Calculated properties

diffusion of the Si vacancy along the (110) twin boundary in MnP-type NiSi
functional: r²SCAN
remark: not checked against measurements
ΔE<sub>seg</sub> (reference: same defect in bulk NiSi, negative = segregation favored): -0.63 eV